First-principles data

At the DFT-r2SCAN level, TaV3B4 (No. 6) shows a mean atomic volume of 9.6 Å³/atom.

At the DFT-PBEsol level, MnAl2TiO6 (R3) (remark: not the ground state) shows a lowest zone-center optical phonon frequency (negative if imaginary) of 164.7 cm-1.

At the PBEsol+DMFT level, Tl2LiMnH6 (P-3m1) (on the lattice of Cs2LiMnH6) shows a calculated energy band gap of 0.00 eV.

At the MACE-MPA-0 (machine-learned potential) level, CoAlGe (No. 74) shows a mean atomic volume of 14.9 Å³/atom.

According to GLLB-SC, CuCd2GaS4 (No. 121) (-1% uniaxial strain along [001]) has an electron effective mass of 0.17 m_e.

At the PBEsol+DMFT level, Cr2MoVN4 (P-6m2) (-1.5% biaxial strain in the (0001) plane) shows a largest lasting magnetic moment of any d shell in the paramagnetic regime of 0.492 μB, a highest instantaneous on-site magnetic moment of the d electrons of 1.927 μB and a m*/m_band of 1.522.

At the SCAN+rVV10 level, Co3NiCu2 (No. 99) (+0.5% biaxial strain in the (001) plane) shows a magnetization M of 1.01 μB per atom.

At the DFT-r2SCAN level, KAlTe2 (No. 84) (-1.5% biaxial strain in the (001) plane) shows a hole effective mass (harmonic mean over directions) of 0.902 m_e, an E_strain of 1.023 meV per atom and a mean in-plane stress (negative in compression) of -0.217 GPa.

At the SevenNet-0 (machine-learned potential) level, ZnY2SnN4 (I-42m) shows a bulk modulus of 110 GPa.

According to DFT-PBEsol, BaCdPt (P4/nmm) has an enthalpy of formation of -0.55 eV per atom.

At the PET-OMAD-S (machine-learned potential) level, ScPt5Pb2 (No. 139) shows a mean atomic volume of 19.7 Å³/atom.

At the DFT-PBEsol level, Be2Ge2P3Bi (C2) shows a mean atomic volume of 19.4 Å³/atom.

At the DFT-PBEsol level, PtCu3 (No. 221) (+1.5% uniaxial strain along [110]) (remark: doubtful) shows a mean Fermi speed of 5.137 10⁵ m/s.

At the DFT-HSE06 level, YTaGe (No. 129) shows an elastic modulus C44 of 70.90 GPa and a νH of 0.294.

At the DFT-PBEsol level, CoRhNiAg (No. 35) shows an enthalpy of formation of 0.34 eV per atom.

At the PET-MAD-S 1.6 (machine-learned potential) level, LaAgIn5 (No. 123) (-1.5% biaxial strain in the (001) plane) shows a mean atomic volume of 25.3 Å³/atom.

At the DFT (LDA) level, VRuFeIn (No. 216) (on the lattice of TaRuFeIn) shows a density of states N(E) averaged over approximately EF ± 0.2 eV of 0.372 states/eV per atom, a mean Fermi speed of 2.011 10⁵ m/s and a largest atomic spin magnetic moment of 0.000 μB.

According to rigid-ion Morse (force field), Sr2SiO4 (No. 139) (remark: without LO-TO splitting) has a highest phonon wavenumber at q = 0 (without LO–TO splitting) of 798 cm-1.

According to PBEsol+DMFT, Zr3NbTi2Ge4 (Amm2) (+1.6% biaxial strain in the (100) plane) has a largest lasting magnetic moment of any d shell in the paramagnetic regime of 0.276 μB, a highest instantaneous on-site magnetic moment of the d electrons of 1.749 μB and a m*/m_band of 1.144.

According to r2SCAN+D3(BJ), ZnSe (No. 166) has an enthalpy of formation of -0.67 eV per atom. In experiments on ZnSe (F-43m), the formation enthalpy is -163 kJ/mol, or -0.8447 eV/atom (298 K).

According to PET-OMAD-S (machine-learned potential), Ba3PtPd8 (No. 166) (on the lattice of Ca3PtPd8) has a bulk modulus of 164 GPa.

At the DFT-PBEsol level, La6TiNbBi10 (No. 162) (+1% biaxial strain in the (0001) plane) shows a density of states N(E) averaged over approximately EF ± 0.4 eV of 0.588 states/eV per atom and a mean in-plane stress (negative in compression) of 0.944 GPa.

According to DFT-PBEsol, YZr4TiGe4 (No. 83) has a mean atomic volume of 19.0 Å³/atom.

At the r2SCAN+D3(BJ) level, CuIrI6 (No. 12) shows an a-axis length of 7.119 Å, a b-axis length of 11.31 Å, a c of 7.136 Å, a ρ of 6.486 g/cc, a ⟨dNN⟩ of 2.619 Å and a conventional unit cell angle β of 115.0 °.

According to r2SCAN+D3(BJ), TaSe2 (R-3m) has an a-axis length of 3.481 Å, a c of 19.21 Å, a ρ of 8.370 g/cc, a ⟨dNN⟩ of 2.592 Å, a shortest bond length from Se to its first coordination sphere of 2.592 Å and a distance from Se to its farthest first-shell neighbor of 2.592 Å. Experiment gives it a = 3.446, c = 19.101 Å (CdCl2 type, X-ray powder diffraction) and a density of 8.593 g/cm³ (CdCl2 type, powder, X-ray density).

At the DFT-PBEsol level, Mo4MnGaSe8 (No. 216) (-2% biaxial strain in the (111) plane) shows a magnetization M of 0.29 μB per atom.

At the DFT-HSE06 level, SrEu3Mg4 (No. 123) shows a polycrystalline shear wave velocity of 1.918 km/s and an elastic-constant Debye temperature TD of 191.9 K.

At the MN15-L level, Ta3W2Mo3 (No. 47) shows a density of states N(E) averaged over approximately EF ± 0.2 eV of 0.491 states/eV per atom.

According to DFT-HSE06, Pb3In2O6 (No. 139) has an enthalpy of formation of -1.10 eV per atom.

At the vdW-DF3-opt2 level, Ag7Cu (No. 12) (remark: doubtful: it includes the strain energy of another functional's geometry) shows an energy relative to the P4/mmm phase of 11.92 meV per atom.

According to DFT-HSE06, Mn2Cl2BrI (R3m) (+0.5% uniaxial strain along [0001]) has a calculated energy band gap of 2.90 eV.

According to DFT (LDA), TaTe2 (No. 160) (at 6 GPa) has a density of states N(E) averaged over approximately EF ± 0.2 eV of 0.855 states/eV per atom and a mean Fermi speed of 2.697 10⁵ m/s.